Q: What does r2SCAN+rVV10 give for SrBa₃Te₄ (#65)?
A: The stiffness matrix element C44 is 12.6 GPa, the stiffness matrix element C55 is 35.9 GPa and the stiffness matrix element C66 is 12.7 GPa.

Task: estimate the r2SCAN+rVV10 result for Cs7Np3O6Cl12 (I-43d).
Answer: formation energy per atom -2.54 eV/atom

Q: What does DFT-r2SCAN give for Sc6C3As (P21/m)?
A: The formation energy per atom is -0.76 eV/atom.

Task: estimate the r2SCAN+rVV10 result for Bi₃La₁₀Sb₃ (#189).
Answer: formation energy per atom -1.10 eV/atom